| Compound | Symmetry | Case | Functional | Remark | Calculated electronic band gap [eV] | experiment |
|---|---|---|---|---|---|---|
| monoclinic AgMnO4 (silver permanganate) | P2_1/c | (010)-oriented surface, 4.2 Å thin film | DFT-PBEsol | - | 1.24 | - |
| rhombohedral HgSnBi2 | R-3m | - | DFT-HSE06 | - | 0.00 | - |
| PtPb2 | I4/mcm | - | DFT-HSE06 | - | 0.00 | - |
| LaCuCoP2 | I-4m2 | (100) surface, 3.9 Å film | DFT-HSE06 | - | 0.00 | - |
| rhombohedral KCaBr3 (potassium calcium bromide) | R-3 | (11-20)-oriented surface, 7.6 Å thin film | DFT-PBEsol | - | 4.36 | - |
| tetragonal BeZn3Se4 | I-42m | (100)-oriented surface, 11.0 Å thin film | HSEsol | - | 1.85 | - |
| orthorhombic Ca3VN3 | Cmcm | (001)-oriented surface, 7.5 Å thin film | DFT-HSE06 | - | 0.62 | - |
| trigonal CoAg | P3m1 | (11-20)-oriented surface, 5.4 Å thin film | DFT-HSE06 | - | 0.00 | - |
| tetragonal PtAu4Ag4 | I4/mmm | (110)-oriented surface, 12.1 Å thin film | DFT-r2SCAN | - | 0.00 | - |
| TlFeBr4 | Pnna | (001) surface, 5.1 Å film | DFT-HSE06 | not the ground state | 3.13 | - |
| rhombohedral Cr3C2 (chrome carbide) | R-3c | (0001)-oriented surface, 6.8 Å thin film | DFT (LDA) | doubtful: the gap is so narrow that the bands may be crossed or inverted | 0.12 | bulk Cr3C2 (Pnma): band gap = 0 eV (metallic, no gap) |
| HfFeRhAl | F-43m | - | DFT-HSE06 | doubtful | 1.10 | - |
| hexagonal Ta2VMn3 | P6_3/mmc | - | rSCAN | doubtful | 0.00 | - |
| Ni5Ge | - | (100)-oriented slab, thickness t ≈ 11 Å | HISS | - | 0.00 | - |
| Hf2NbC3 | P-3m1 | (10-10) surface, 5.6 Å film | DFT-r2SCAN | - | 0.00 | - |
| monoclinic Hf2ZrS4Se2 | C2 | two-dimensional (2D) nanosheet, 3-layer-thick film | HSEsol | - | 1.55 | - |